atomic H adsorbed on Si-terminated tetragonal MoSi2(112) precovered with 7.3 O per nm², 1.24 nm² cell
functional: rev-vdW-DF2
remark: the surface itself rearranges; the layer rearranges into a lower form than its reference; may include a further rebuilding of the surface
d(H_ads–Si_surf), shortest: 1.74 Å
d(H_ads–Mo_surf), shortest: 1.83 Å